First-principles data

## triclinic Ca(HSeO₃)₂·H₂O [P1̄, triclinic], absolute temperature 300 K
r²SCAN results
median free path (heat carriers): 19 nm

## hexagonal Sr₅O(PO₄)₃ [P6₃/m, hexagonal], absolute temperature 300 K
r²SCAN results
median free path (heat carriers): 18 nm
median lifetime (heat carriers): 5.5 ps

## BaB2S3O13 [Pnma], at 300 K
r²SCAN results
median free path (heat carriers): 9.5 nm
median lifetime (heat carriers): 4.2 ps

## Li2CuP2O7 [C2/c], at 300 K
r²SCAN results
median free path (heat carriers): 33 nm
median lifetime (heat carriers): 12 ps

## triclinic NaPr(SeO₄)₂ [P1̄, triclinic], absolute temperature 300 K
r²SCAN results
median free path (heat carriers): 10 nm
median lifetime (heat carriers): 3.9 ps

## hexagonal Tl₃BO₃ [P6₃/m, hexagonal], absolute temperature 300 K
r²SCAN results
median free path (heat carriers): 8.9 nm
median speed (heat carriers): 1.0 km/s
median lifetime (heat carriers): 8.6 ps

## orthorhombic Ba₂CaPd₃O₆ [Fmmm, orthorhombic], absolute temperature 300 K
r²SCAN results
median free path (heat carriers): 5.3 nm
median speed (heat carriers): 1.9 km/s
median lifetime (heat carriers): 3.1 ps

## monoclinic K₃Eu(PO₄)₂ [P2₁/m, monoclinic], absolute temperature 300 K
r²SCAN results
median free path (heat carriers): 6.8 nm
median lifetime (heat carriers): 2.7 ps

## trigonal CaMg₂(PO₄)₂ [P3̄, trigonal], absolute temperature 600 K
r²SCAN results
median free path (heat carriers): 3.1 nm
median lifetime (heat carriers): 1.2 ps

## SrN [C2/m], at 300 K
r²SCAN results
median free path (heat carriers): 24 nm
median lifetime (heat carriers): 9.8 ps

## K2Al2Sb2O7 [P-3m1], at 300 K
r²SCAN results
median free path (heat carriers): 6.9 nm
median lifetime (heat carriers): 2.3 ps

## rhombohedral MgCN₂ [R3̄m, rhombohedral], absolute temperature 300 K
r²SCAN results
median free path (heat carriers): 25 nm
median speed (heat carriers): 4.7 km/s
median lifetime (heat carriers): 4.6 ps

## orthorhombic SnSbO₄ [Cmmm, orthorhombic], absolute temperature 300 K
r²SCAN results
median free path (heat carriers): 14 nm
median lifetime (heat carriers): 4.4 ps

## orthorhombic CsCaP₃O₉ [Pnma, orthorhombic], absolute temperature 300 K
r²SCAN results
median free path (heat carriers): 10 nm
median lifetime (heat carriers): 5.0 ps

## rhombohedral Cs₃(B₁₂H₁₂)Br [R3̄m, rhombohedral], absolute temperature 300 K
r²SCAN results
median free path (heat carriers): 12 nm
median speed (heat carriers): 1.4 km/s
median lifetime (heat carriers): 8.5 ps

## monoclinic CaV₂O₆ [C2/c, monoclinic], absolute temperature 300 K
r²SCAN results
median free path (heat carriers): 5.1 nm
median lifetime (heat carriers): 2.0 ps